Calculations on a vanadium-on-Al substitution in 2H-AlN (charge +1, spin 1/2, about Cs symmetry, nucleus: Al with 4 N at 1.87 to 1.93 Å, 3.07 Å from the atom with the most spin, mean of 2 alike) with r²SCAN on HSE06 geometries (remark: sensitive to the k-mesh) yield a quadrupole coupling constant C_Q(²⁷Al) of 5.77 MHz and an atomic spin population (Voronoi partitioning) of 0.004 electrons.